First-principles data

Compound, Space group, Case, Functional, True tensile stress at 1.2% strain [GPa], True tensile stress at 3% strain [GPa], True tensile stress at 6% strain [GPa], True tensile stress at 9% strain [GPa], True tensile stress at 12% strain [GPa], True tensile stress at 15% strain [GPa]
aluminum nitride, P6_3mc, "wurtzite, uniaxial strain perpendicular to the (10-10) plane, in-plane lattice parameters fixed", PBEsol, 4.48, 10.9, 20.7, 29.4, 36.6, 42.1